Calculated properties

Formula	Space group	Case	Functional	Volume [Å3/atom]
SnSiO4	Cmmm	at 5 GPa	PET-OMAD-S+D3(BJ) (machine-learned potential)	9.6
LuCsC$_{2}$O$_{6}$	C2/c	uniaxial strain ε = +2% along [100]	GGA-PBEsol	15.2